First-principles data

When N_O in SrCu7O12 (space group Im-3, no. 204) (1 of 24 replaced) is calculated with hybrid DFT (HSE06) (remark: doubtful: the cells may differ in a second way, such as a distortion that only some of them made, so their differences needn't come from the stated change), the substitutional energy is 3.04 eV. When P_Se in Sn4SeTe3 (space group Cmmm, no. 65) (1 of 4 replaced) is calculated with hybrid DFT (HSE06) (remark: doubtful), the substitutional energy is 1.15 eV. We ran MACE-MPA-0+D3(BJ) (machine-learned potential) on Te_I in Sr2OI2 (space group Ibam, no. 72) (1 of 12 replaced) and found that its substitutional energy is 1.37 eV. When Fe substituting for Ru (site 1 of 2) in Ba4LaRu3O12 (space group C2/m) (1 in 6) is calculated with hybrid DFT (HSE06) (remark: doubtful: it includes the strain energy of another functional's geometry), the substitutional energy is -0.93 eV. When Se_S (site 3 of 3) in Zr2SnS6 (space group P-3m1, no. 164) (1 of 24 replaced) is calculated with r2SCAN+D3(BJ), the substitutional energy is 0.48 eV. We ran DFT (r2SCAN) on Sb_As (next to 6 Ti) in TiNbCAs (space group P-6m2, no. 187) (1 of 8 replaced) and found that its substitutional energy is 1.44 eV. We ran PET-OMat-S (machine-learned potential) on Zr substituting for Nb in Nb4NiAs (space group P4/mcc) (1 in 16) and found that its substitutional energy is -0.40 eV. When Nb_Ti (site 1 of 2) in Cu2Ti3O8 (space group C2/m, no. 12) (1 of 6 replaced) is calculated with WC (remark: not the ground state; doubtful: it includes the strain energy of another functional's geometry), the substitutional energy is 0.27 eV. We ran hybrid DFT (HSE06) on Pd substituting for Ge (site 2 of 2) in 4H-Ge (space group P63/mmc) (1 in 32) (remark: doubtful: it includes the strain energy of another functional's geometry) and found that its substitutional energy is 0.76 eV. When Ru substituting for Fe in FeGa3 (space group P42/mnm) (1 in 8) is calculated with optPBE-vdW (remark: doubtful: it includes the strain energy of another functional's geometry), the substitutional energy is -0.41 eV. We ran DFT (LDA) on Sb substituting for Si (site 2 of 3) in GeSi7 (space group I-42m) (1 in 28) (remark: doubtful: it includes the strain energy of another functional's geometry) and found that its substitutional energy is 0.92 eV. When P_Te (site 3 of 3) in SnPt3S5Te3 (space group P1, no. 1) (1 of 6 replaced) is calculated with mBEEF (remark: doubtful: it includes the strain energy of another functional's geometry), the substitutional energy is 0.84 eV. When Bi_Mo in WMoS2Te2 (space group R3m, no. 160) (1 of 4 replaced) is calculated with DFT (r2SCAN) (remark: doubtful: it includes the strain energy of another functional's geometry), the substitutional energy is 4.38 eV. We ran DFT (LDA) on Rh_Nb in L12 NbRu3 (space group Pm-3m, no. 221) (1 of 8 replaced) (remark: doubtful: it includes the strain energy of another functional's geometry) and found that its substitutional energy is 1.23 eV. We ran rMS-RPBEl on Ir_Cu in delafossite CuInO2 (space group R-3m, no. 166) (1 of 13 replaced) (remark: doubtful: it includes the strain energy of another functional's geometry) and found that its substitutional energy is 3.22 eV. We ran AM05 on Ag_Cd (site 2 of 2) in MgCd2Te3 (space group Cc, no. 9) (1 of 12 replaced) (remark: doubtful: it includes the strain energy of another functional's geometry) and found that its substitutional energy is 1.50 eV.